Computed values

MgZn2As2 [P-3m1], electrons | HSE06 + spin-orbit coupling | peak τ-scaled power factor σS²/τ at 900 K under the constraint abs(S) ≥ 100 μV K⁻¹: 66 ×10¹⁰ W/(m K² s)